{"formula": "As4HfNi3PdTi2", "sg": "Pm", "xc": "r²SCAN", "first moment of the normalized hafnium partial phonon density of states [cm⁻¹]": 122, "first moment of the normalized titanium partial phonon density of states [cm⁻¹]": 219, "first moment of the normalized nickel partial phonon density of states [cm⁻¹]": 182, "first moment of the normalized palladium partial phonon density of states [cm⁻¹]": 135, "first moment of the normalized arsenic partial phonon density of states [cm⁻¹]": 195}
{"formula": "BiCu2InSe4", "sg": "I-42m", "xc": "r2SCAN+rVV10", "first moment of the normalized bismuth partial phonon density of states [cm⁻¹]": 77, "first moment of the normalized copper partial phonon density of states [cm⁻¹]": 108, "first moment of the normalized indium partial phonon density of states [cm⁻¹]": 119, "first moment of the normalized selenium partial phonon density of states [cm⁻¹]": 140}
{"formula": "Ag2Se4SiSr", "sg": "I222", "xc": "r2SCAN+rVV10", "first moment of the normalized silver partial phonon density of states [cm⁻¹]": 76, "first moment of the normalized strontium partial phonon density of states [cm⁻¹]": 86, "first moment of the normalized silicon partial phonon density of states [cm⁻¹]": 365, "first moment of the normalized selenium partial phonon density of states [cm⁻¹]": 139}
{"formula": "chalcopyrite silver aluminum telluride", "xc": "r2SCAN+rVV10", "first moment of the normalized silver partial phonon density of states [cm⁻¹]": 79, "first moment of the normalized aluminum partial phonon density of states [cm⁻¹]": 280, "first moment of the normalized tellurium partial phonon density of states [cm⁻¹]": 110}
{"formula": "Gd2Hf2O5S2", "sg": "I4/mmm", "xc": "r²SCAN", "first moment of the normalized gadolinium partial phonon density of states [cm⁻¹]": 118, "first moment of the normalized hafnium partial phonon density of states [cm⁻¹]": 175, "first moment of the normalized oxygen partial phonon density of states [cm⁻¹]": 421, "first moment of the normalized sulfur partial phonon density of states [cm⁻¹]": 237}
{"formula": "Rb2KCrF6", "sg": "I4/m", "xc": "r2SCAN+U", "first moment of the normalized rubidium partial phonon density of states [cm⁻¹]": 77, "first moment of the normalized potassium partial phonon density of states [cm⁻¹]": 156, "first moment of the normalized chromium partial phonon density of states [cm⁻¹]": 342, "first moment of the normalized fluorine partial phonon density of states [cm⁻¹]": 263}
{"formula": "ordered GeTe0.5S0.5", "sg": "P21/m", "xc": "r²SCAN", "first moment of the normalized germanium partial phonon density of states [cm⁻¹]": 111, "first moment of the normalized tellurium partial phonon density of states [cm⁻¹]": 91, "first moment of the normalized sulfur partial phonon density of states [cm⁻¹]": 195}
{"formula": "Bi2CaFeO6", "sg": "R3", "xc": "r2SCAN+U", "⟨ωph⟩ [cm⁻¹]": 275, "TD derived from the average phonon frequency [K]": 528, "widest phononic band gap [cm⁻¹]": 16, "zero-point energy (ZPE) [meV per atom]": 51.2, "specific heat capacity at constant volume cV (T = 298 K) [J/g·K]": 0.345}
{"formula": "NbO4Si", "sg": "I41/amd", "xc": "r²SCAN", "first moment of the normalized niobium partial phonon density of states [cm⁻¹]": 253, "first moment of the normalized silicon partial phonon density of states [cm⁻¹]": 595, "first moment of the normalized oxygen partial phonon density of states [cm⁻¹]": 512}
{"formula": "KF·2H2O", "sg": "Pmc21", "xc": "r2SCAN+rVV10", "first moment of the normalized potassium partial phonon density of states [cm⁻¹]": 127, "first moment of the normalized oxygen partial phonon density of states [cm⁻¹]": 347, "first moment of the normalized hydrogen partial phonon density of states [cm⁻¹]": 1706, "first moment of the normalized fluorine partial phonon density of states [cm⁻¹]": 205}
{"formula": "Ca6S5Se", "sg": "C2/m", "xc": "r²SCAN", "first moment of the normalized calcium partial phonon density of states [cm⁻¹]": 184, "first moment of the normalized selenium partial phonon density of states [cm⁻¹]": 139, "first moment of the normalized sulfur partial phonon density of states [cm⁻¹]": 212}
{"formula": "BaBrSb", "sg": "P21/m", "xc": "r2SCAN+rVV10", "first moment of the normalized barium partial phonon density of states [cm⁻¹]": 89, "first moment of the normalized antimony partial phonon density of states [cm⁻¹]": 98, "first moment of the normalized bromine partial phonon density of states [cm⁻¹]": 93}
{"formula": "Tl2Te3O7", "sg": "P-1", "xc": "r²SCAN", "first moment of the normalized thallium partial phonon density of states [cm⁻¹]": 54, "first moment of the normalized tellurium partial phonon density of states [cm⁻¹]": 172, "first moment of the normalized oxygen partial phonon density of states [cm⁻¹]": 386}
{"formula": "Cu6Fe2SnS8", "sg": "P-4m2", "xc": "r²SCAN", "⟨ωph⟩ [cm⁻¹]": 201, "TD derived from the average phonon frequency [K]": 386, "widest phononic band gap [cm⁻¹]": 18, "zero-point energy (ZPE) [meV per atom]": 37.4, "specific heat capacity at constant volume cV (T = 298 K) [J/g·K]": 0.444}
{"formula": "Ca2Ni3O8", "sg": "C2/m", "xc": "r2SCAN+U", "first moment of the normalized calcium partial phonon density of states [cm⁻¹]": 239, "first moment of the normalized nickel partial phonon density of states [cm⁻¹]": 362, "first moment of the normalized oxygen partial phonon density of states [cm⁻¹]": 479}
{"formula": "AsCrO6Sr", "sg": "P312", "xc": "r2SCAN+U", "first moment of the normalized strontium partial phonon density of states [cm⁻¹]": 120, "first moment of the normalized chromium partial phonon density of states [cm⁻¹]": 350, "first moment of the normalized arsenic partial phonon density of states [cm⁻¹]": 286, "first moment of the normalized oxygen partial phonon density of states [cm⁻¹]": 467}
{"formula": "Cs3V2Br9", "sg": "P63/mmc", "xc": "r2SCAN+U+rVV10", "first moment of the normalized cesium partial phonon density of states [cm⁻¹]": 53, "first moment of the normalized vanadium partial phonon density of states [cm⁻¹]": 218, "first moment of the normalized bromine partial phonon density of states [cm⁻¹]": 103}
{"formula": "CFO3RbSr", "sg": "P-6m2", "xc": "r²SCAN", "first moment of the normalized rubidium partial phonon density of states [cm⁻¹]": 82, "first moment of the normalized strontium partial phonon density of states [cm⁻¹]": 142, "first moment of the normalized carbon partial phonon density of states [cm⁻¹]": 1002, "first moment of the normalized oxygen partial phonon density of states [cm⁻¹]": 474, "first moment of the normalized fluorine partial phonon density of states [cm⁻¹]": 192}
{"formula": "Sr6CdSn(BO3)6", "sg": "R-3", "xc": "r²SCAN", "first moment of the normalized strontium partial phonon density of states [cm⁻¹]": 134, "first moment of the normalized cadmium partial phonon density of states [cm⁻¹]": 124, "first moment of the normalized tin partial phonon density of states [cm⁻¹]": 218, "first moment of the normalized boron partial phonon density of states [cm⁻¹]": 892, "first moment of the normalized oxygen partial phonon density of states [cm⁻¹]": 469}
{"formula": "AsClCu2O4", "sg": "P21/m", "xc": "r²SCAN", "first moment of the normalized copper partial phonon density of states [cm⁻¹]": 180, "first moment of the normalized arsenic partial phonon density of states [cm⁻¹]": 323, "first moment of the normalized oxygen partial phonon density of states [cm⁻¹]": 457, "first moment of the normalized chlorine partial phonon density of states [cm⁻¹]": 185}
{"formula": "Li3BN2 (lithium boron nitride)", "sg": "P21/c", "xc": "r²SCAN", "first moment of the normalized lithium partial phonon density of states [cm⁻¹]": 395, "first moment of the normalized boron partial phonon density of states [cm⁻¹]": 793, "first moment of the normalized nitrogen partial phonon density of states [cm⁻¹]": 519}
{"formula": "SrTa2O6 (strontium metatantalate)", "sg": "P4/mmm", "xc": "r²SCAN", "first moment of the normalized strontium partial phonon density of states [cm⁻¹]": 136, "first moment of the normalized tantalum partial phonon density of states [cm⁻¹]": 184, "first moment of the normalized oxygen partial phonon density of states [cm⁻¹]": 418}
{"formula": "Ba2GaPSn", "sg": "P21/m", "xc": "r2SCAN+rVV10", "⟨ωph⟩ [cm⁻¹]": 124, "TD derived from the average phonon frequency [K]": 237, "widest phononic band gap [cm⁻¹]": 124, "zero-point energy (ZPE) [meV per atom]": 23.0, "specific heat capacity at constant volume cV (T = 298 K) [J/g·K]": 0.243}
{"formula": "Ca2BiH", "sg": "P4/nmm", "xc": "r²SCAN", "first moment of the normalized calcium partial phonon density of states [cm⁻¹]": 158, "first moment of the normalized bismuth partial phonon density of states [cm⁻¹]": 72, "first moment of the normalized hydrogen partial phonon density of states [cm⁻¹]": 799}